r2SCAN predicts that hexagonal Bi2Ta3S6 [No. 193] has a theoretical band gap Eg of 0.00 eV.
r2SCAN gives orthorhombic Sc2NiS [No. 63] a net spin moment of 0.00 Bohr magnetons per atom.
HSE06 predicts that monoclinic FrNb3O8 [No. 11] (temperature: 300) has a lattice thermal conductivity along the c axis at 300 K (BTE, HSE06) of 1.20 W m⁻¹ K⁻¹.
r2SCAN predicts that monoclinic ScSiO2N [No. 12] has a net spin moment of 0.00 Bohr magnetons per atom.
r2SCAN+U gives orthorhombic BeAlTiO4 [No. 62] (remark: the magnetic order is undecided) a site magnetic moment (max.) of 0.72 μB, a magnetisation μ0M of 0.18 T and an E(lowest non-FM order) − E(FM) of 0.0 meV per magnetic atom.
HSE06 gives triclinic MgNb4O10 [No. 1] a theoretical band gap Eg of 1.26 eV.
As measured, CeN (Fm-3m) has a band gap of 0 eV (a metal, no gap). HSE06 gives hexagonal CeN [No. 186] a theoretical band gap Eg of 1.35 eV.
HSE06 predicts that 2H-LiTaS2 [No. 194] (temperature: 300) has a κL along the highest-κL direction (BTE, HSE06, 300 K) of 18.72 W m⁻¹ K⁻¹, a directionally averaged lattice thermal conductivity κL of the isotopically pure crystal at 300 K from the HSE06 phonon BTE of 13.33 W m⁻¹ K⁻¹, a Γ_4ph/Γ_total of heat-carrying modes (300 K, BTE, HSE06) of 7.0 %, a Λ at κ_cum/κL = 0.5 (HSE06 phonon BTE, 300 K) of 51.5 nm, an aa component of the lattice thermal conductivity tensor at 300 K (phonon Boltzmann equation, DFT-HSE06) of 18.72 W m⁻¹ K⁻¹ and a b-axis lattice thermal conductivity at 300 K (HSE06, phonon BTE) of 18.72 W m⁻¹ K⁻¹.
r2SCAN predicts that rhombohedral Mg4Hf3Zr9C3N13 [No. 160] has a net spin moment of 0.00 Bohr magnetons per atom.
r2SCAN gives tetragonal FePd2Cu [No. 123] a net spin moment of 0.00 Bohr magnetons per atom.
r2SCAN gives rhombohedral Cu2SnS4 [No. 166] an atomic volume of 19.3 Å^3/atom.
r2SCAN+rVV10 gives CdIn2SnP4 [I-42m] a theoretical band gap Eg of 0.93 eV.
r2SCAN predicts that rhombohedral Li4ZnGa2 [No. 166] has an atomic volume of 14.7 Å^3/atom.
r2SCAN+U predicts that monoclinic CrVO4 [No. 13] has a calculated density of 4.81 g/cc.
r2SCAN predicts that orthorhombic SmMnB4 [No. 65] has a ΔEf of -0.59 eV atom⁻¹.
r2SCAN+U+rVV10 gives 3R-CuInO2 a K0 of 142 GPa.
r2SCAN+U gives monoclinic FeTaO4 [No. 14] a net spin moment of 0.00 Bohr magnetons per atom.
r2SCAN+U gives triclinic Hf2MoO6 [No. 2] a K0 of 239 GPa.
HSE06 gives RbNbSe3 [P212121] a theoretical direct gap Eg^dir of 1.22 eV.
r2SCAN gives orthorhombic HgGaAlSiAs4(010) surface [No. 16] (remark: may be polar) a surface energy σ of 0.67 J m-2.
r2SCAN with the coupling to phonons gives TaB [Cmcm] a Sommerfeld constant γ from r2SCAN of 1.18 mJ/(mol K²).
In the lab, SrWO4 (I41/a) shows a bulk modulus of 64 GPa. r2SCAN+U gives cubic SrWO4 [No. 230] a K0 of 46 GPa.
r2SCAN predicts that monoclinic Sc3SiTe2 [No. 12] has a calculated density of 4.84 g/cc, an E_compound − E_competing phases of 3 meV atom⁻¹, an E_coh per atom of 4.75 eV atom⁻¹ and a N(EF) of 0.43 per eV per atom.
r2SCAN predicts that orthorhombic Ti4BN2 [No. 63] has an electron–phonon coupling constant times mean square phonon energy in r2SCAN of 605 meV² and a logarithmic average phonon frequency ω_log of 35.3 meV.
r2SCAN+rVV10 predicts that orthorhombic ZnAlAsSe [No. 25] has an atomic volume of 22.7 Å^3/atom.
r2SCAN+U predicts that orthorhombic Ni2(AsO4)F [No. 58] has an atomic volume of 12.8 Å^3/atom.
r2SCAN gives orthorhombic B5CN4 [No. 51] a net spin moment of 0.00 Bohr magnetons per atom.
r2SCAN gives trigonal Tm15H4O15F11 [No. 156] a shear modulus of 74 GPa and an elastic modulus (E) of 192 GPa.
AMSET without the carriers' screening of phonons (r2SCAN's bands fitted to HSE06's, with spin-orbit coupling) gives chalcopyrite AgInTe2 a fraction of hole scattering due to polar phonons in the pure crystal at 300 K of 93 %, a ratio of the maximum p-type power factor along the best axis to the worst-axis power factor at the same carrier concentration (AMSET, 300 K) of 1.1, a maximum p-type power factor along the best axis at 300 K from AMSET of 10.5 μW/(cm K²), a σ (p = 10¹⁹ cm⁻³, 300 K, AMSET) of 110 S/cm and a hole mobility at p = 10¹⁹ cm⁻³ and 300 K (AMSET) of 69 cm² V⁻¹ s⁻¹.
phonons at Γ and the response to a field (r2SCAN) gives Cu4MgNb2Te8 [P-4m2] an εs (AMSET input) of 9.4 and an effective POP energy of 24 meV.
the bands' velocities (r2SCAN, with PBEsol's spin-orbit correction) gives tetragonal La3Bi2Te3 [No. 129] (spin-orbit: if heavy) a ħω_p (r2SCAN, incl. any SOC correction) of 3.82 eV.
a learned potential, on a structure that the potential relaxed and DFT didn't predicts that HgIn2S3I2 [C2] has an equilibrium volume V0 from ML force field relaxation only (no DFT relaxation) of 29.69 Å^3/atom, a ΔEf with both energy and relaxation from an ML potential instead of DFT of -0.553 eV atom⁻¹ and a ΔE_MLIP vs. competing phases (MLIP-relaxed, not DFT-relaxed) of 54 meV atom⁻¹.